Calculated properties

Task: estimate the r2SCAN+rVV10 result for a Pnnm OsP$_{2}$(010)/P6$_{3}$/mmc MoSe$_{2}$(0001) stack.
Answer: work per unit area to separate the interface into two free surfaces 0.418 J/m², smallest cross-interface atomic separation 3.22 angstrom and dipole-induced potential shift at the interface 0.124 eV